Simulation summary

optB88-vdW//rev-vdW-DF2 run on formation of NH2* and HF* from NH3* and F* on the Si-terminated (011) facet of IrSi (unit cell with b < a < c) (remark: not checked against measurements) finished: ΔrE for separately adsorbed species = 1.61 eV
r2SCAN on HSE06 geometries run on monoclinic HfO2 in P21/c, Nb on Hf's site, charge -1, spin 1, about C1 symmetry, nucleus: Hf with 7 O at 2.06 to 2.25 Å, 3.38 Å from the atom with the most spin finished: Voronoi spin population of the atom = 0.016 electrons
PBE0-D3(BJ)//ωB97X-D3(BJ) run on gas-phase EI fragmentation AsF3 + e⁻ → [AsF2]⁺ + F + 2e⁻ (remark: not checked against measurements) finished: thermochemical onset at 0 K = 13.98 eV
PBEsol run on polar Pca2₁ Hf0.5Zr0.5O2 containing Sr on 6.25% of cation sites together with compensating O-site vacancies on 3.12% of O sites, (111) film, biaxial strain ε = +2%, one quasi-random cation arrangement in a Hf15Zr15Sr2O62 cell (remark: not checked against measurements; the polar phase is strongly distorted; the atoms moved further after the cell was relaxed, which leaves some stress) finished: a lattice parameter = 5.296 angstrom, b-axis lattice constant = 5.085 angstrom, c-axis length = 5.139 angstrom
HISS run on monoclinic HfZrO4 in Pc, W_Hf, net magnetization 2 μB (q = -2), 1 μB (q = -3) (remark: one charge is never the lowest (negative U); from an extrapolated curve; such values missed their lab check) finished: Franck–Condon shift dFC in charge state -3, from the geometry of charge state -2 = 1.51 eV, SHR in charge state -3, from the geometry of charge state -2 = 70
rev-vdW-DF2 run on cyclo[C(CC)CHCHCHCH] adsorbed on Mo(110) finished: shortest interfacial C–Mo bond, adsorbate C to surface Mo = 2.02 angstrom, largest C-C bond length inside the adsorbate = 1.50 angstrom
ωB97M-V//ωB97X-D3(BJ) run on the gas-phase abstraction Ru(CH2CHCHCH2)(PhEt) + H → Ru(cyclo[C(CHCH3)CHCHCHCHCH])(CH2CHCHCH2) + H2, PhEt: ethylbenzene finished: transmission coefficient κ (Eckart tunneling, highest TS, 100 °C) = 3.6, transmission coefficient κ (Eckart tunneling, highest TS, 200 °C) = 2.2, transmission coefficient κ (Eckart tunneling, highest TS, 300 °C) = 1.7, transmission coefficient κ (Eckart tunneling, highest TS, 400 °C) = 1.5
scalar-relativistic MP2 run on isolated Na⁰–Ti⁰ atom pair, lowest-energy state found, with respect to the isolated atoms (remark: not checked against measurements; less sure, as one determinant describes the pair poorly) finished: interatomic potential energy U(r) at r = 1.8 Å = 3.093 eV, interatomic potential energy U(r) at r = 2 Å = 1.783 eV, interatomic potential energy U(r) at r = 2.2 Å = 1.033 eV, interatomic potential energy U(r) at r = 2.4 Å = 0.584 eV, interatomic potential energy U(r) at r = 2.6 Å = 0.329 eV
r2SCAN+rVV10 run on polar orthorhombic (Pca21) ZrO2 with Sr on 3.12% of the cation sites and compensating vacancies on 1.56% of the O sites, (001) film at -3% biaxial strain, one quasi-random Zr31SrO63 cell (remark: not checked against measurements) finished: a lattice parameter = 5.123 angstrom, b-axis lattice constant = 4.914 angstrom, c-axis length = 5.214 angstrom
PBE0-D3(BJ)//ωB97X-D3(BJ) run on gas-phase dissociative ionization e⁻ + V(OMe)2 → V(OMe)⁺ + OCH3 + 2 e⁻ (remark: not checked against measurements) finished: thermochemical onset at 0 K = 11.10 eV
PBEsol on rescaled r2SCAN geometries run on IrAl in Pm-3m, free-standing 2.33 nm thick (110) film, 11 atomic layers, 300 K, current along [001] (remark: not checked against measurements) finished: ballistic conductance per unit width at E − EF = -0.2 eV = 15.0 G₀/nm, ballistic conductance per unit width at E − EF = -0.1 eV = 13.8 G₀/nm, ballistic conductance per unit width at E − EF = +0.1 eV = 13.0 G₀/nm, ballistic conductance per unit width at E − EF = +0.2 eV = 13.3 G₀/nm
PBEsol at r2SCAN's lattice run on monoclinic InGaZnO4 in P2/m, (H_i–V_In) defect complex, Ga and Zn ordered in rows, charge -2, Cs symmetry, local vibrational mode: the 2nd highest of 3, a bend or wag of H across its bond to O finished: harmonic frequency ω = 809 1/cm
r2SCAN+rVV10 run on lanthanum and tungsten co-doped tetragonal-phase ZrO2 (P42/nmc), at 6.25% and 3.12% of cation sites, respectively, 0 GPa, Zr29La2WO64 quasirandom supercell, single configuration (remark: not checked against measurements) finished: BH = 188 GPa, shear modulus G (VRH) = 66 GPa
HSE06 run on Al_Ti in a stack of (001)-oriented m-HfO2 between (001)-oriented Ti3AlC electrodes, on a site coordinated to 4 Al + 1 C + 1 O in the electrode plane adjoining interface 1, at an areal concentration of 7.5×10¹³ cm⁻² (remark: one site in one model; run without spin; a hybrid's energy for a metal is a doubtful reference; not checked against measurements) finished: E^f with the electron chemical potential at the electrode Fermi level, referred to elemental fcc Al and hcp Ti = 1.20 eV
HSE06 (relaxed in HSE06) run on amorphous indium zinc oxide (1:5 In:Zn) with one O replaced by N, O site, d(O–Zn) = 1.96, 1.98, 2.00 Å and d(O–In) = 2.23 Å in the defect-free cell (remark: a learned potential made the glass; not checked against measurements, and a related check on crystals missed; one site in one model) finished: reaction energy for filling the oxygen vacancy with ½N2 (charge state 0 → -1, Fermi level at the CBM, negative if favorable) = 0.50 eV, reaction energy for filling the oxygen vacancy with ½N2 (charge state +2 → -1, Fermi level at the CBM, negative if favorable) = 0.28 eV
PBEsol run on tetragonal (P42/nmc) phase of ZrO2 with cation-site La on 12.5% of cation sites and anion-site F on 6.25% of anion sites, 0 GPa, Zr28La4O60F4 quasirandom supercell, single configuration (remark: the same calculation in r2SCAN+rVV10 missed its lab check; the tetragonal cell is distorted, and is tetragonal only on average) finished: average clamped static dielectric constant = 37.9, ε_min^S (static, smallest principal value) = 24.3, median principal value of the static relative permittivity tensor, constant strain = 42.2, maximum principal value of the clamped static dielectric tensor (constant strain) = 47.2
TASK run on O vacancy near the interface of a SiO2 layer on top of Si3N4, 1.5 Å from interface 1 in a-SiO2, coordinated by 2 Si (remark: one site in one model; one charge is only metastable; includes a wider rearrangement of the stack; the carrier is trapped on other atoms nearby; the same calculation in HSE06 missed its lab check) finished: Fermi level above the amorphous Si3N4 VBM at which charge states +1 and 0 have equal formation energy = -1.47 eV
r2SCAN+rVV10//rev-vdW-DF2 run on adsorbed atomic H on Si-terminated CoSi2(111) precovered with SiCl at 5.4 × 10¹⁴ cm⁻², periodic surface cell of 1.12 square nanometres (remark: the same calculation in rev-vdW-DF2 missed its lab check on clean surfaces) finished: ΔEf (vs. H2(g)) = -0.35 eV, coverage-induced change in adsorption energy from the clean surface (positive if weaker) = 0.15 eV
harmonic transition-state theory on r2SCAN+rVV10//rev-vdW-DF2 run on COOH(a) → CO2(a) + H(a) on TiN(100)-N/Ti (remark: the same calculation in rev-vdW-DF2 missed its lab check on barriers) finished: log10 of the forward rate coefficient in s⁻¹ at 200 °C = 1.9, log10 of the forward rate coefficient in s⁻¹ at 300 °C = 3.6, log10 of the forward rate coefficient in s⁻¹ at 400 °C = 4.9, log10 of the backward rate constant in site⁻¹ s⁻¹ at 300 °C and unit coverages = 1.9
optB88-vdW//rev-vdW-DF2 run on IrH(CO)2* dissociation into IrH(CO)* and CO* on Ir(111) (remark: the same calculation in rev-vdW-DF2 missed its lab check) finished: Ea from the adsorbed reactant = 0.24 eV
scalar-relativistic r2SCAN run on an isolated pair of neutral He and Sb atoms, lowest electronic state found, positive if the Sb end is positive finished: dipole moment μ at an interatomic distance of 2.4 Å = -0.74 D, dipole moment μ at an interatomic distance of 2.6 Å = -0.52 D, dipole moment μ at an interatomic distance of 2.8 Å = -0.36 D, dipole moment μ at an interatomic distance of 3 Å = -0.25 D, dipole moment μ at an interatomic distance of 3.25 Å = -0.15 D
PBEsol + Boltzmann transport with a constant mean free path run on orthorhombic YRuSi in Pnma, r2SCAN-optimized geometry with lattice parameters b < a < c (remark: not checked against measurements) finished: transverse orbital magnetoresistance Δρ/ρ at Bλ = 100 T nm (averaged over three axes) = 1.6 %, transverse orbital magnetoresistance Δρ/ρ at Bλ = 1000 T nm (averaged over three axes) = 45 %, longitudinal orbital MR (three-axis average, field × mean free path = 100 T nm) = 0.77 %, longitudinal orbital MR (three-axis average, field × mean free path = 1000 T nm) = 17 %
r2SCAN ΔSCF on r2SCAN+rVV10 geometries run on a-Al2O3 (7.2 OH/nm²), C atom (bonded to 3 H and Al) of intact adsorbed AlMeCl2, surface coverage 0.90 nm⁻² (remark: not checked against measurements; one small patch, and a learned potential made the glass; the surface is metastable, as it has a lower form) finished: core-level C 1s binding-energy shift (relative to C bonded to 3 H and Al in gaseous AlMeCl2) = -1.64 eV, initial-state part of the C 1s shift (relative to C bonded to 3 H and Al in gaseous AlMeCl2) = -1.02 eV, final-state (screening) part of the C 1s shift (relative to C bonded to 3 H and Al in gaseous AlMeCl2) = -0.62 eV
transition-state theory on optB88-vdW//r2SCAN+rVV10 run on clean ruthenium (0001) surface, bis(ethylcyclopentadienyl)ruthenium adsorbed on a full inhibitor layer of diethyl sulfide (bound by Et2S → C2H5S* + C2H5*; 2.5 per nm²), A = 1.57 nm², P = 10 Pa (remark: not checked against measurements; with estimated vibrations) finished: log10 of the fractional coverage of physisorbed or chemisorbed intact molecules in equilibrium with the gas at 250 °C, not counting reactions = -5.4